DFT results

crystal & system & functional & remark & result \\
\hline
In-substituted wurtzite AlN (16.7% cation-site substitution) & zero pressure, single Al40In8N48 SQS realization, uniform (no nucleation or domain walls) switching through the layered hexagonal structure & r2SCAN+rVV10 & this method missed its lab check; real films switch at far lower fields & intrinsic coercive field from the maximum slope of the switching path, forward 36.1 MV/cm; Ec,int from the path's maximum slope, backward direction 36.0 MV/cm \\
bcc-W(110)/O/bcc-W(110) with an interfacial O areal density of 15.8 nm⁻² & layers listed bottom to top, close-packed directions aligned & LAK + Landauer transport & the same calculation in r2SCAN missed its lab check on sharp joins of pure metals; an idealized interface & specific resistance 5.91 fΩ m²; mean probability of electron backscattering at the interface 80.5 %; Landauer conductance per unit area 0.1361 ×10¹⁵ S/m² \\
reaction Zr(Cp)* + H* → Zr* + CpH* on Si-terminated ZrSi2(021) (axes c < a < b) & - & optB88-vdW//rev-vdW-DF2 & the same calculation in rev-vdW-DF2 missed its lab check; only an estimate, as no saddle converged & activation energy relative to the separately adsorbed reactants 3.48 eV \\
Mo((CH3)3CN)(N(CH3)2)2 adsorbed on Mo(321) & - & rev-vdW-DF2 & - & shortest Mo-Mo bond length at the adsorbate/surface interface 2.63 angstrom; closest N(ads)–Mo(surf) contact 2.08 angstrom; r_max(C–C), adsorbate-internal bonds 1.54 angstrom; largest Mo-N bond length inside the adsorbate 2.20 angstrom; largest C-N bond length inside the adsorbate 1.50 angstrom \\
a-HfO2 with a surface OH coverage of 6.7 per nm² & reaction [C5H7O2]* + Ru(EtCp)2 → EtCp* + [C5H7O2]Ru(EtCp)* (Ru(EtCp)2 = bis(ethylcyclopentadienyl)ruthenium) at a full inhibitor layer of acetylacetone (enol) (bound by Hacac + OH* → C5H7O2* + H2O; 3.3 per nm²), less one molecule per cell,, 1.19 nm² supercell & HSE06-D3(BJ)//r2SCAN+rVV10 & not checked against measurements; from a constrained structure, not a true saddle; one patch of a glass that a learned potential made & ETS − E(separated reactants) 4.51 eV \\
freestanding ZrO2 membrane with (100) faces and 6 cation layers, derived from the monoclinic P21/c polymorph & 2 HCl adsorbed on each surface per 28 Å² cell & one-shot HSE06 on r2SCAN+rVV10 orbitals and geometries & not checked against measurements; sensitive to the arrangement of H; the k-mesh can miss a band edge & electron affinity E_vac − EC (bulk EC, avg. of both faces) 4.06 eV \\
the gas-phase dissociative ionization e⁻ + MgCpH → MgCp⁺ + H + 2 e⁻ & - & ωB97M-V//ωB97X-D3(BJ) & not checked against measurements & minimum energy thermochemically required for the reaction at 0 K 9.58 eV \\
rutile cell of 12 TiO2 formula units with 1 Ti replaced with Pb and 1 O atom removed & lowest-energy configuration found, zero stress, space group Pm & r2SCAN+rVV10 & not checked against measurements; the rutile cell is partly reconstructed; the rutile cell can't hold a distortion that may lower it & fractional contribution of oxygen to the valence band edge 0.72; fractional contribution of lead to the valence band edge 0.21; fractional contribution of titanium to the valence band edge 0.06; Ti weight at the conduction band minimum (CBM) 0.95; O weight at the conduction band minimum (CBM) 0.05 \\